| Crystal | Functional | Remark | per-path rate constant for hopping in the direction with the second-lowest barrier at 25 °C [s⁻¹] | per-path rate constant for hopping in the direction with the second-lowest barrier at 100 °C [s⁻¹] | per-path rate constant for hopping in the direction with the second-lowest barrier at 250 °C [s⁻¹] | per-path rate constant for hopping in the direction with the second-lowest barrier at 400 °C [s⁻¹] |
|---|---|---|---|---|---|---|
| Ta monomer on Rh(110) | transition-state theory on PBEsol | the same calculation in r2SCAN+rVV10 missed its lab check on barriers; the adatom is metastable, as it's lower once it enters or rearranges the surface | 1.6e-25 | 4.1e-18 | 1.2e-09 | 5.7e-05 |
| Ni monomer on Mo(211) | transition-state theory on r²SCAN+rVV10 | this method missed its lab check on barriers; the slab's magnetism may be an artefact | 8.7e-13 | 7.3e-08 | 0.030 | 39 |